Calculated properties

- Ga8Zn in I4/mmm, no. 139: r2SCAN principal component of the electric field gradient at the zinc site -3.13 ×10²¹ V/m², EFG asymmetry (Zn) 0.00, magnitude of C_Q(Zn) 9.23 MHz, maximum zinc nuclear quadrupole resonance (NQR) frequency 2.77 MHz
- Ra2GdPaO6 in Fm-3m: r2SCAN principal component of the electric field gradient at the radium site 0.00 ×10²¹ V/m², principal component of the electric field gradient at the gadolinium site 0.00 ×10²¹ V/m², principal component of the electric field gradient at the protactinium site 0.00 ×10²¹ V/m², principal component of the electric field gradient at the oxygen site -2.33 ×10²¹ V/m², EFG asymmetry (O) 0.00, magnitude of C_Q(O) 1.44 MHz
- AgAs2PdSr in P4/nmm, no. 129: r2SCAN principal component of the electric field gradient at the strontium site 1.70 ×10²¹ V/m², EFG asymmetry (Sr) 0.00, magnitude of C_Q(Sr) 12.5 MHz, maximum strontium nuclear quadrupole resonance (NQR) frequency 2.08 MHz, principal component of the electric field gradient at the silver site -0.36 ×10²¹ V/m², EFG asymmetry (Ag) 0.00
- A-site-ordered perovskite Cu3Mn4O12Th: r2SCAN+U principal component of the electric field gradient at the copper site -9.24 ×10²¹ V/m², EFG asymmetry (Cu) 0.29, magnitude of C_Q(Cu) 49.1 MHz, maximum copper nuclear quadrupole resonance (NQR) frequency 24.9 MHz, principal component of the electric field gradient at the manganese site -0.88 ×10²¹ V/m², EFG asymmetry (Mn) 0.00
- SrCaRu2O6 in Pmc21: r2SCAN principal component of the electric field gradient at the strontium site 4.39 ×10²¹ V/m², EFG asymmetry (Sr) 0.92, magnitude of C_Q(Sr) 32.3 MHz, maximum strontium nuclear quadrupole resonance (NQR) frequency 5.00 MHz, principal component of the electric field gradient at the calcium site -1.92 ×10²¹ V/m², EFG asymmetry (Ca) 0.58
- BaF6GaIn in P3m1, no. 156: r2SCAN principal component of the electric field gradient at the barium site -0.32 ×10²¹ V/m², EFG asymmetry (Ba) 0.00, magnitude of C_Q(Ba) 1.81 MHz, maximum barium nuclear quadrupole resonance (NQR) frequency 0.905 MHz, principal component of the electric field gradient at the indium site -1.29 ×10²¹ V/m², EFG asymmetry (In) 0.00
- Ga3Pt4SiY2 in P-4m2, no. 115: r2SCAN principal component of the electric field gradient at the yttrium site 4.23 ×10²¹ V/m², EFG asymmetry (Y) 0.20, principal component of the electric field gradient at the silicon site -0.99 ×10²¹ V/m², EFG asymmetry (Si) 0.00
- BaLa5Sb6 in C2/m, no. 12: r2SCAN+rVV10 principal component of the electric field gradient at the barium site 0.37 ×10²¹ V/m², EFG asymmetry (Ba) 0.45, magnitude of C_Q(Ba) 2.09 MHz, maximum barium nuclear quadrupole resonance (NQR) frequency 1.08 MHz
- Hf3N6ScZr2 in C2/m, no. 12: r2SCAN principal component of the electric field gradient at the scandium site -0.37 ×10²¹ V/m², EFG asymmetry (Sc) 0.22, magnitude of C_Q(Sc) 1.96 MHz, maximum scandium nuclear quadrupole resonance (NQR) frequency 0.419 MHz, principal component of the electric field gradient at the zirconium site -0.74 ×10²¹ V/m², EFG asymmetry (Zr) 0.35
- Ba2Be2CeP4 in C2/m, no. 12: r2SCAN principal component of the electric field gradient at the barium site -3.96 ×10²¹ V/m², EFG asymmetry (Ba) 0.12, magnitude of C_Q(Ba) 22.6 MHz, maximum barium nuclear quadrupole resonance (NQR) frequency 11.3 MHz, principal component of the electric field gradient at the beryllium site -0.091 ×10²¹ V/m², EFG asymmetry (Be) 0.76
- Ag6CaGa2 in P4/mmm, no. 123: r2SCAN principal component of the electric field gradient at the calcium site 0.41 ×10²¹ V/m², EFG asymmetry (Ca) 0.00, magnitude of C_Q(Ca) 0.403 MHz, maximum calcium nuclear quadrupole resonance (NQR) frequency 0.086 MHz, principal component of the electric field gradient at the gallium site -1.87 ×10²¹ V/m², EFG asymmetry (Ga) 0.00
- Ac2IKO8 in P2/m, no. 10: r2SCAN principal component of the electric field gradient at the potassium site 2.61 ×10²¹ V/m², EFG asymmetry (K) 0.09, magnitude of C_Q(K) 3.81 MHz, maximum potassium nuclear quadrupole resonance (NQR) frequency 1.91 MHz, principal component of the electric field gradient at the actinium site -7.90 ×10²¹ V/m², EFG asymmetry (Ac) 0.77